Computed values

At the GGA-PBEsol level, interstitial C in rutile GeO2 (P42/mnm) (in the lowest form on its migration path) (remark: not checked against measurements) shows a relaxation volume in charge state +4 with the Fermi level at the valence band maximum of 16.4 Å3 and a ΔV$_{rel}$ (q = +4, E$_{F}$ = E$_{C}$) of 49.3 Å3. At the DD-r2SCAN level, a F interstitial complexed with a B-on-Si substitution in 4H-SiC (#186) (in its lowest form at each charge) (remark: the pair may not be bound; not checked against measurements) shows a relaxation volume in charge state -2 with the Fermi level at the valence band maximum of 3.4 Å3, a ΔV$_{rel}$ (q = -2, E$_{F}$ = E$_{C}$) of 2.5 Å3, a gradient of formation energy against tensile biaxial strain, (001) plane, charge -2, p-type limit (E$_{F}$ at VBM) of -16 meV/%, a strain sensitivity of the defect formation energy under [100] uniaxial tensile stress, signed minimum over orientations (q = -2, Fermi level at VBM) of -8 meV/% and an upper limit over orientations of the formation energy vs. tensile strain slope, uniaxial stress along [100], charge -2, Fermi energy at the valence band edge of -6 meV/%. According to DD-r2SCAN, an O interstitial complexed with an O interstitial in diamond-cubic Ge (in its lowest form at each charge) has a V$_{rel}$ (q = 0) of 22.0 Å3, a lowest (most negative or least positive) strain derivative of the formation energy among defect orientations, (001) biaxial tension, q = 0 of -134 meV/%, a (dE_f/dε_∥)_max over orientations, (001) biaxial strain, tension positive, q = 0 of -131 meV/%, a dE_f/dε for uniaxial stress ∥ [110] (ε > 0 in tension, q = 0, min. over orientations) of -115 meV/% and a dE_f/dε for uniaxial stress ∥ [110] (ε > 0 in tension, q = 0, max. over orientations) of -16 meV/%. At the r²SCAN level, a F interstitial in C54-TiSi$_{2}$ (in the lowest form on its migration path) (remark: a rival form or path lies close; not checked against measurements) shows a relaxation volume ΔV$_{rel}$ of 15.3 Å3. According to HSE, Ti on Hf's site next to interstitial N in monoclinic HfO2 (P21/c) (in its lowest form at each charge) (remark: not checked against measurements) has a relaxation volume in charge state +1 with the Fermi level at the valence band maximum of -3.1 Å3, a ΔV$_{rel}$ (q = +1, E$_{F}$ = E$_{C}$) of -3.1 Å3, a gradient of formation energy against tensile biaxial strain, (001) plane, charge +1, p-type limit (E$_{F}$ at VBM) of 19 meV/% and a ∂E$_{form}$/∂ε for [100] uniaxial loading with free lateral relaxation, tensile strain positive, charge +1, Fermi energy at the VBM of 51 meV/%. At the HSE level, Co on Ga's site in CuAu-I ordered InGaAs2 (P-4m2) (an ordered alloy, in its lowest form at each charge) (remark: not checked against measurements) shows a relaxation volume in charge state -1 with the Fermi level at the valence band maximum of -2.6 Å3, a ΔV$_{rel}$ (q = -1, E$_{F}$ = E$_{C}$) of -19.2 Å3, a gradient of formation energy against tensile biaxial strain, (001) plane, charge -1, p-type limit (E$_{F}$ at VBM) of 34 meV/% and a dE_f/dε under uniaxial stress ∥ [100] (tetragonal setting, tensile ε > 0, charge state -1, E$_{F}$ = E$_{VBM}$) of 17 meV/%. According to r²SCAN, Cl substituting for Al in an off-center position in Al$_{4}$Ca (#139) (the 4e Al site) (remark: a host atom left its site as it relaxed) has a ΔV$_{rel}$, 180-site supercell of 10.1 Å3, a minimum interatomic distance between the defect atom and Al of 2.23 Å and a Δr(Cl), displacement of the defect atom from the site centre of 1.08 Å. According to DD-r2SCAN, Ru on a lattice site in cubic diamond (C) (in its lowest form at each charge) has a V$_{rel}$ (q = 0) of 12.1 Å3, a slope of the defect formation energy versus biaxial strain in the (001) plane (tensile positive) for charge state 0 of -634 meV/% and a ∂E$_{form}$/∂ε for [110] uniaxial loading with free lateral relaxation, tensile strain positive, charge 0 of -314 meV/%. According to r²SCAN, a F interstitial complexed with a F-on-O substitution in monoclinic ZrO$_{2}$ (#14) (in its lowest form at each charge) (remark: not checked against measurements) has a relaxation volume in charge state -1 with the Fermi level at the valence band maximum of 2.9 Å3 and a ΔV$_{rel}$ (q = -1, E$_{F}$ = E$_{C}$) of 2.8 Å3. At the GGA-PBEsol level, a Sn interstitial in β-Si$_{3}$N$_{4}$ (#176) (in the lowest form on its migration path) (remark: not checked against measurements) shows a relaxation volume in charge state +2 with the Fermi level at the valence band maximum of 6.9 Å3 and a ΔV$_{rel}$ (q = +2, E$_{F}$ = E$_{C}$) of 11.2 Å3. At the HSE level, a Cr-on-Hf substitution in HfZrO$_{4}$ (#7) (an ordered alloy, in its lowest form at each charge) (remark: not checked against measurements) shows a relaxation volume in charge state -2 with the Fermi level at the valence band maximum of 3.1 Å3 and a ΔV$_{rel}$ (q = -2, E$_{F}$ = E$_{C}$) of -0.4 Å3. According to r²SCAN, a S interstitial in wurtzite GaN (in the lowest form on its migration path) (remark: a rival form or path lies close; not checked against measurements) has a V$_{rel}$ (q = 0) of 20.5 Å3. According to r2SCAN (VASP), phosphorus on an arsenic site at a coherent twin boundary (CTB) on (111) in GaAs (#216) (a rotation twin, charge 0) has a relaxation volume Ω$_{rel}$ in the bulk-like region distant from the fault of -5.0 Å3. According to r²SCAN, a F interstitial in zinc-blende AlAs (#216) (in the lowest form on its migration path) (remark: not checked against measurements) has a relaxation volume in charge state -1 with the Fermi level at the valence band maximum of 4.8 Å3 and a ΔV$_{rel}$ (q = -1, E$_{F}$ = E$_{C}$) of 7.9 Å3. At the r²SCAN level, interstitial O in α-Al2O3 (R-3c) (in its lowest form at each charge) (remark: not checked against measurements) shows a relaxation volume in charge state -2 with the Fermi level at the valence band maximum of 11.6 Å3, a ΔV$_{rel}$ (q = -2, E$_{F}$ = E$_{C}$) of -4.3 Å3, a gradient of formation energy against tensile biaxial strain, (001) plane, charge -2, p-type limit (E$_{F}$ at VBM) of -533 meV/%, a strain sensitivity of the defect formation energy under [100] uniaxial tensile stress, signed minimum over orientations (q = -2, Fermi level at VBM) of -196 meV/% and an upper limit over orientations of the formation energy vs. tensile strain slope, uniaxial stress along [100], charge -2, Fermi energy at the valence band edge of -171 meV/%. At the RPBE level, a Pt-on-Ni substitution in orthorhombic NiSi (#62) (remark: not checked against measurements) shows a relaxation volume ΔV$_{rel}$ of 7.0 Å3, a biaxial strain coefficient of the formation energy, (001) plane, tensile strain positive of -74 meV/% and a slope of defect formation energy vs. axial tensile strain, uniaxial stress in the [100] direction of -22 meV/%. According to r²SCAN, F migration by the interstitial mechanism in NiAl (Pm-3m) (at the highest saddle for diffusion in three dimensions, F next to 3 Al and 2 Ni) (remark: rough, from a coarse k-mesh) has a relaxation volume ΔV$_{rel}$ of 13.5 Å3. At the r²SCAN level, a Ru interstitial in Ru$_{2}$Si (#62) (having pushed one Si off its site) (remark: may depend on the cell's size) shows a ΔV$_{rel}$, 192-site supercell of 20.9 Å3, a minimum interatomic distance between the defect atom and Si of 2.44 Å and a QTAIM charge of the Ru defect atom of 0.01 e. At the r²SCAN level, a Rh interstitial in Rh$_{2}$Si (#62) (Rh-Rh dumbbell on Rh's site, oriented about ⟨010⟩) shows a ΔV$_{rel}$, 96-site supercell of 21.7 Å3 and a Bader net charge of the rhodium interstitial of -0.79 e. According to r²SCAN, a Zr-on-Ni substitution in CaF2-type NiSi$_{2}$ (remark: not checked against measurements) has a relaxation volume ΔV$_{rel}$ of 22.9 Å3, a biaxial strain coefficient of the formation energy, (001) plane, tensile strain positive of -141 meV/% and a slope of defect formation energy vs. axial tensile strain, uniaxial stress in the [100] direction of -42 meV/%. At the HSE level, a P-on-O substitution in β-Ga$_{2}$O$_{3}$ (in its lowest form at each charge) (remark: not checked against measurements) shows a relaxation volume in charge state +1 with the Fermi level at the valence band maximum of 16.0 Å3, a ΔV$_{rel}$ (q = +1, E$_{F}$ = E$_{C}$) of 23.4 Å3, a gradient of formation energy against tensile biaxial strain, (001) plane, charge +1, p-type limit (E$_{F}$ at VBM) of -398 meV/% and a ∂E$_{form}$/∂ε for [100] uniaxial loading with free lateral relaxation, tensile strain positive, charge +1, Fermi energy at the VBM of -129 meV/%. At the GGA-PBEsol level, a Si interstitial in wurtzite AlN (#186) (in the lowest form on its migration path) (remark: depends on the cell's size; a rival form or path lies close; not checked against measurements) shows a relaxation volume in charge state +4 with the Fermi level at the valence band maximum of 8.2 Å3 and a ΔV$_{rel}$ (q = +4, E$_{F}$ = E$_{C}$) of 34.6 Å3. According to HSE, a H interstitial in zinc-blende GaSb (in its lowest form at each charge) (remark: not checked against measurements) has a relaxation volume in charge state +1 with the Fermi level at the valence band maximum of 16.0 Å3, a ΔV$_{rel}$ (q = +1, E$_{F}$ = E$_{C}$) of 40.5 Å3, a gradient of formation energy against tensile biaxial strain, (001) plane, charge +1, p-type limit (E$_{F}$ at VBM) of -62 meV/%, a strain sensitivity of the defect formation energy under [110] uniaxial tensile stress, signed minimum over orientations (q = +1, Fermi level at VBM) of -39 meV/% and an upper limit over orientations of the formation energy vs. tensile strain slope, uniaxial stress along [110], charge +1, Fermi energy at the valence band edge of -21 meV/%. According to r²SCAN, P on Co's site in CoSi (P213) has a ΔV$_{rel}$, 216-site supercell of 7.4 Å3, a minimum interatomic distance between the defect atom and Si of 2.24 Å, a Δr(P), displacement of the defect atom from the site centre of 0.45 Å and a QTAIM charge of the P defect atom of -1.00 e.